the reaction AlI3* → AlI2* + I* on Al-terminated Al3Ti(110) precovered with 6.4 I per nm², 1.4 nm² cell by harmonic transition-state theory on RPBE//rev-vdW-DF2 (remark: the layer has a lower arrangement that the search missed; the surface itself rearranges; the layer rearranges into a higher form than its reference, and a lower one may exist; only an estimate, as no saddle converged; may be too fast, as any rise to the separated fragments isn't counted) -> log₁₀ of the reaction probability per gas-surface collision at 300 °C, without blocking by the layer -37.9
*H2O → *OH + *H on (CH3)3CN*-precovered Mo(321), 3.0 (CH3)3CN* nm⁻², simulation cell of 1.67 nm² in the surface plane by harmonic transition-state theory on RPBE//rev-vdW-DF2 (remark: the layer has a lower arrangement that the search missed; counts from the reactant's rearranged layer; the top may be too high, as its layer is in a higher form than the reactant's; the search may have missed a lower arrangement of the layer; any barrier to entering the layer is left out) -> log₁₀ of the reaction probability per gas-surface collision at 300 °C, without blocking by the layer -6.9
SiH4(ads) → SiH3(ads) + H(ads) on Rh(111) at a F precoverage of 11.9 nm⁻², simulation cell of 1.01 nm² in the surface plane by harmonic transition-state theory on optB88-vdW//rev-vdW-DF2 (remark: the same calculation in rev-vdW-DF2 missed its lab check on clean surfaces' barriers) -> log₁₀ of the reaction probability per gas-surface collision at 300 °C, without blocking by the layer -2.1
the reaction Ir(EtCp)(cod)* → Ir(cod)* + (EtCp)* on Ir(111) precovered with 3.7 CO per nm², 1.61 nm² cell, cod: 1,5-cyclooctadiene by harmonic transition-state theory on r2SCAN+rVV10//rev-vdW-DF2 (remark: the same calculation in rev-vdW-DF2 missed its lab check on clean surfaces' barriers; the barrier may be too high, as the path starts above the reactants' lowest state; any barrier to entering the layer is left out; DFT didn't follow the whole path; may be too fast, as any rise to the separated fragments isn't counted) -> log₁₀ of the reaction probability per gas-surface collision at 300 °C, without blocking by the layer -0.2
*CH3OH → *CH3O + *H on CO*-precovered Ru(0001), 5.9 CO* nm⁻², simulation cell of 1.02 nm² in the surface plane by harmonic transition-state theory on rev-vdW-DF2 (remark: this method missed its lab check on clean surfaces' barriers; any barrier to entering the layer is left out) -> log₁₀ of the reaction probability per gas-surface collision at 300 °C, without blocking by the layer -1.8
the reaction MoCl4* → MoCl3* + Cl* on Si-terminated Mo3Si(110) precovered with 14.8 H per nm², 1.35 nm² cell by harmonic transition-state theory on RPBE//rev-vdW-DF2 (remark: the saddle has no imaginary mode on a rigid slab; the layer rearranges into a higher form than its reference, and a lower one may exist; may be too fast, as any rise to the separated fragments isn't counted) -> log₁₀ of the reaction probability per gas-surface collision at 300 °C, without blocking by the layer -1.8
the reaction Si2Cl6* → SiCl2SiCl3* + Cl* on Si-terminated CoSi2(111) precovered with 2.7 Me-amd per nm², 1.49 nm² cell, Me-amd: N,N'-dimethylacetamidinate by harmonic transition-state theory on RPBE//rev-vdW-DF2 (remark: the layer has a lower arrangement that the search missed; the barrier may be too low, as DFT didn't follow the whole path; may be too fast, as any rise to the separated fragments isn't counted) -> log₁₀ of the reaction probability per gas-surface collision at 300 °C, without blocking by the layer -13.6
SiHCl3* dissociation to SiHCl2* + Cl* on the (111) face of Si-terminated NiSi2 carrying 5.2 CH2CHCH2 per nm², simulation cell of 1.15 nm² in the surface plane by harmonic transition-state theory on RPBE//rev-vdW-DF2 (remark: the layer has a lower arrangement that the search missed; the surface itself rearranges; the search may have missed a lower arrangement of the layer; the barrier may be too low, as DFT didn't follow the whole path) -> log₁₀ of the reaction probability per gas-surface collision at 300 °C, without blocking by the layer -31.3
Ni(iPr-amd)2* → Ni(CH3CH(CH2)NC(CH3)NCH(CH3)CH3)(iPr-amd)* + H* on the mixed Al/Ni-terminated NiAl(110) surface bearing 1.8 CH3CH(CH2)CH3 per nm², 1.64 nm² cell, iPr-amd: N,N'-diisopropylacetamidinate by harmonic transition-state theory on RPBE//rev-vdW-DF2 (remark: any barrier to entering the layer is left out; may be too fast, as any rise to the separated fragments isn't counted) -> log₁₀ of the reaction probability per gas-surface collision at 300 °C, without blocking by the layer -41.7
SiH3CH3_ad → CH3_ad + SiH3_ad on Ta-precovered TaSi2(10-12) (Si-term., 17.7 Ta_ad/nm²), simulation cell of 1.53 nm² in the surface plane by harmonic transition-state theory on rev-vdW-DF2 (remark: this method missed its lab check on clean surfaces' barriers; the layer has a lower arrangement that the search missed; the barrier may be too high, as the path starts above the reactants' lowest state) -> log10 of the reaction probability per incident gas molecule at 300 °C 0.0
the reaction RhCl(CO)2* → Rh(CO)2* + Cl* on Si-terminated MnP-type RhSi(011) (axes b < a < c) precovered with 7.6 I per nm², 1.58 nm² cell by harmonic transition-state theory on rev-vdW-DF2 (remark: this method missed its lab check on clean surfaces' barriers; any barrier to entering the layer is left out; the saddle is mainly another motion than the bond's breaking; may be too fast, as any rise to the separated fragments isn't counted) -> log₁₀ of the reaction probability per gas-surface collision at 300 °C, without blocking by the layer -4.1
elementary step Si3H8* → SiH3SiHSiH3* + H* on the Ni/Si-terminated NiSi(111) surface precovered by 1.3 iPr-amd nm⁻², 1.54 nm² cell, iPr-amd: N,N'-diisopropylacetamidinate by harmonic transition-state theory on r2SCAN+rVV10//rev-vdW-DF2 (remark: the same calculation in rev-vdW-DF2 missed its lab check on clean surfaces' barriers; a lower path, on which other bonds change too, may exist) -> log₁₀ of the reaction probability per gas-surface collision at 300 °C, without blocking by the layer -4.2